Simulation summary

Task: estimate the DFT (r2SCAN) result for LiHfAu [P4/nmm].
Answer: calculated E_gap 0.0 eV

Task: estimate the DFT (r2SCAN) result for Sr3PtGa3 [C2/m].
Answer: density of states at the Fermi level 0.48 per eV per atom

Q: What does DFT (r2SCAN) give for Cu4Zn5 [I4/mmm]?
A: The E_form is -0.1 eV per atom.

Task: estimate the r2SCAN shifted to the HSE06 gap result for TlSmMo2O8 [P4/nnc] (remark: 4f levels left out).
Answer: direct absorption onset at α = 1 μm⁻¹ 4.64 eV, calculated offset of the absorption onset above the band gap 0.08 eV, direct absorption onset at α = 10 μm⁻¹ 4.98 eV, optical absorption coefficient for vertical transitions at a wavelength of 589 nm 0.00 per μm and ideal solar cell efficiency for a 0.5 μm thick absorber with direct absorption only 0.0 %

Q: What does DFT (r2SCAN) give for TmIr2 [Fd-3m]?
A: The density of states at the Fermi level is 0.54 per eV per atom.

Task: estimate the DFT (r2SCAN) result for Y2ScAlO [P4/mmm].
Answer: calculated E_gap 0.0 eV

Task: estimate the DFT (r2SCAN) result for CaBi2(O2)(PO4)2 [Fdd2].
Answer: magnitude of e²qQ/h at the Bi site 173 MHz, frequency of the uppermost Bi NQR line 26.7 MHz, V_zz(P) -1.53 ×10²¹ V/m² and η of the EFG at P 0.18

Q: What does r2SCAN+rVV10 shifted to the HSE06 gap give for BaPb4S5 [Immm]?
A: The refractive index for 589 nm light polarised parallel to the a-axis is 3.91, the refractive index along the b axis at 589 nm is 4.04 and the refractive index along the c axis at 589 nm is 3.74.

Q: What does DFT (r2SCAN) give for CaSc2Pd3 [P4/mmm]?
A: The unscreened Drude ħω_p is 5.62 eV, the minimum unscreened plasma energy over polarizations is 5.41 eV, the energy of the lowest-lying plasmon is 10.41 eV, the −ε_1/ε_2 at 633 nm is 0.84, the percentage of solar radiation absorbed by an opaque slab is 36 % and the VLT (10 nm film) is 51 %.

Q: What does r2SCAN+rVV10 give for BaSnP2Se8 [P-3]?
A: The elastic constant C11 is 72.4 GPa, the elastic constant C12 is 19.6 GPa, the elastic constant C13 is 15.7 GPa, the elastic constant C33 is 61.3 GPa, the elastic constant C44 is 19.5 GPa and the elastic constant C14 is 2.9 GPa.

Q: What does DFT (r2SCAN) give for Y2Mn3FeGe4 [P-4m2]?
A: The E_form is -0.6 eV per atom.

Q: What does DFT (r2SCAN) give for CrFe2Ru [P4/mmm]?
A: The average QTAIM atomic volume of Cr is 10.7 Å3, the average QTAIM atomic volume of Fe is 11.8 Å3 and the average QTAIM atomic volume of Ru is 16.9 Å3.

Task: estimate the DFT (r2SCAN) result for La2PtSn [Amm2].
Answer: average QTAIM atomic volume of La 24.4 Å3, average QTAIM atomic volume of Pt 33.2 Å3 and average QTAIM atomic volume of Sn 33.8 Å3

Task: estimate the r2SCAN+U result for K3Mn2O8 [R-3m].
Answer: density of states at the Fermi level 0.29 per eV per atom

Q: What does DFT (r2SCAN) give for Ba3Mg7Sn4 [C2/m] (remark: metallic, and in good metals electrons carry most of the heat)?
A: The Pugh's ratio B/G is 1.38, the longitudinal sound velocity is 4.11 km s⁻¹, the shear wave velocity is 2.49 km s⁻¹, the average sound velocity is 2.76 km s⁻¹, the Debye temp. is 266 K and the minimum lattice contribution to the thermal conductivity is 0.53 W m-1 K-1.

Q: What does DFT (r2SCAN) give for Sc2Mo3Si4 [P2_1/c]?
A: The unscreened Drude ħω_p is 1.57 eV, the minimum unscreened plasma energy over polarizations is 1.47 eV, the energy of the lowest-lying plasmon is 19.53 eV, the percentage of solar radiation absorbed by an opaque slab is 46 %, the VLT (10 nm film) is 23 % and the energy width ΔE of the hyperbolic window is 0.00 eV.